Simulation summary

PtGaAl [R-3m], (0001) surface / PET-MAD (on structures that it relaxed, not DFT) / barrier to splitting gaseous H2 by a learned potential, which relaxed the structures: 0.81 eV
Tb3Ni4Cd2 [Immm], (001) surface / PET-MAD, on structures that it relaxed and DFT didn't (remark: on (001), nearest to Cd) / barrier to splitting gaseous H2 by a learned potential, which relaxed the structures: 0.43 eV / transition-state energy for splitting H2 by a learned potential, which relaxed the structures: 0.43 eV / energy of H2's fragments side by side by a learned potential, which relaxed the structures: -0.65 eV
Sc3Cu4Ge4 [Immm, orthorhombic], (121)-oriented surface / PET-MAD (on structures that it relaxed, not DFT) / barrier to splitting gaseous H2 by a learned potential, which relaxed the structures: 0.31 eV / barrier to splitting adsorbed H2 by a learned potential, which relaxed the structures: 0.54 eV
Ti3Sn2C2 [P-3m1], (0001) surface / PET-MAD (on structures that it relaxed, not DFT) / barrier to splitting gaseous H2 by a learned potential, which relaxed the structures: 0.99 eV / barrier to splitting adsorbed H2 by a learned potential, which relaxed the structures: 1.11 eV
NaCl-type thorium monophosphide, (100)-oriented surface / PET-MAD (on structures that it relaxed, not DFT) / barrier to splitting gaseous H2 by a learned potential, which relaxed the structures: 1.01 eV
Ca3Mg4Si4 [Immm, orthorhombic], (121)-oriented surface / PET-MAD (on structures that it relaxed, not DFT) / barrier to splitting gaseous H2 by a learned potential, which relaxed the structures: 0.26 eV
D022 niobium trialuminide, (112)-oriented surface / PET-MAD (on structures that it relaxed, not DFT) / barrier to splitting gaseous H2 by a learned potential, which relaxed the structures: 0.00 eV / barrier to splitting adsorbed H2 by a learned potential, which relaxed the structures: 0.23 eV
LaIrAl4Si2 [P4/mmm], (001) surface / PET-MAD (on structures that it relaxed, not DFT) / barrier to splitting gaseous H2 by a learned potential, which relaxed the structures: 0.32 eV / barrier to splitting adsorbed H2 by a learned potential, which relaxed the structures: 0.43 eV
ErNi2Ge2 [I4/mmm, tetragonal], (103)-oriented surface / PET-MAD, on structures that it relaxed and DFT didn't (remark: on (103), nearest to Ni) / barrier to splitting gaseous H2 by a learned potential, which relaxed the structures: 0.06 eV / barrier to splitting adsorbed H2 by a learned potential, which relaxed the structures: 0.42 eV / transition-state energy for splitting H2 by a learned potential, which relaxed the structures: 0.06 eV / energy of H2's fragments side by side by a learned potential, which relaxed the structures: -0.05 eV
ZrAlSb [P4/nmm, tetragonal], (001)-oriented surface / PET-MAD (on structures that it relaxed, not DFT) / barrier to splitting gaseous H2 by a learned potential, which relaxed the structures: 1.48 eV / barrier to splitting adsorbed H2 by a learned potential, which relaxed the structures: 1.65 eV
ThPd2Ge2 [I4/mmm, tetragonal], (103)-oriented surface / PET-MAD (on structures that it relaxed, not DFT) / barrier to splitting gaseous H2 by a learned potential, which relaxed the structures: 0.29 eV / barrier to splitting adsorbed H2 by a learned potential, which relaxed the structures: 0.34 eV